First-principles data

a-ZrO₂, reaction Zr-O + HCl → Zr-Cl + H-O of one molecule with one Zr-O bond, at one 1.94 Å bond selected for low transition-state and product energies, attacked Zr coordinated by 6 O, leaving O by 2 Zr, Zr–O–Zr angle 150°
functional: PBE0-D3(BJ) on r²SCAN+rVV10 geometries
remark: a learned potential made the glass
theoretical zone-center band gap of the bare supercell before adding the molecule: 6.01 eV

reaction Si2* → 2 Si* on Ni-terminated δ-Ni2Si(100) (axes b < a < c)
functional: harmonic transition-state theory on r²SCAN+rVV10//rev-vdW-DF2
remark: the same calculation in rev-vdW-DF2 missed its lab check on barriers; the saddle has no imaginary mode on a rigid slab
log10 of the forward rate constant in s⁻¹ at 200 °C: 7.9
log10 of the forward rate constant in s⁻¹ at 300 °C: 8.8
log10 of the forward rate constant in s⁻¹ at 400 °C: 9.4

amorphous mixed oxide of indium, gallium and zinc in the atomic proportions 1:3:6, O vacancy (charge +1; the missing O was bonded to 1 Ga and 2 Zn; nearest metals Zn at 1.6 Å, Ga at 1.8 Å, Zn at 2.4 Å, Zn at 2.6 Å and Ga at 2.8 Å)
functional: r2SCAN meta-GGA
remark: not checked against measurements; a learned potential made the glass; this form is never the stable one in HSE06
standard deviation of the full EPR spectrum due to In, Ga and H hyperfine splittings: 66.9 mT
root-mean-square width of the entire electron spin resonance spectrum arising from indium, gallium and hydrogen hyperfine interactions (neglecting the nucleus that broadens it most): 4.2 mT
participation ratio P of the spin distribution (~150-atom cell, whole cell = 1): 0.048

zinc-blende GaAs (F-43m), Mo on Ga's site
functional: r²SCAN with HSE06 band edges
remark: spin-orbit coupling matters here, and is left out; less sure for a partly filled d or f shell; a charge may not be stable
charge-state transition level (0/+1) referenced to the VBM: 0.95 eV
charge-state transition level (0/+1) under the CBM: 0.40 eV
charge-state transition level (−1/0) referenced to the VBM: 1.05 eV
charge-state transition level (−1/0) under the CBM: 0.31 eV
observed: GaAs (F-43m): defect level below the conduction band = 0.806 eV (for Mo, acceptor, substitutional, Ga site uncertain, luminescence)